Calculated properties

DFT-HSE06 predicts that Te on the O site (Te_{O}) in monoclinic HfO2 (space group P21/c) (charge state -1, total spin 1/2, O site with CN = 3 (avg. O–Hf 2.08 Å), point group ≈ C1) has a net spin on all the Hf atoms of 0.68 electrons, a net spin on all the O atoms of 0.31 electrons and a net spin on all the Te atoms of 0.01 electrons.